First-principles data

ordered Ba0.2Sr0.8O (R-3m, no. 166) by r2SCAN+rVV10 -> mass density 5.37 g/cm^3, formation energy with respect to competing phases 28 meV per atom, E_coh per atom 5.40 eV/atom
Cu4S3 (P63/m) by r2SCAN -> mass density 4.35 g/cm^3, formation energy with respect to competing phases 37 meV per atom, E_coh per atom 3.73 eV/atom, Fermi-level density of states 0.82 per eV per atom